First-principles data

hydroxylated (-111) face of monoclinic-phase HfO$_{2}$ bearing 2.3 terminal and 2.3 bridging OH groups per square nanometer, O atom (bonded to C) of intact adsorbed RuCpEt(CO)2, adsorbed at an areal density of 0.76/nm² / r2SCAN+rVV10 / d_O-C: 1.15 Å / height above the topmost non-hydrogen atom of the adsorbate-free surface: 4.0 Å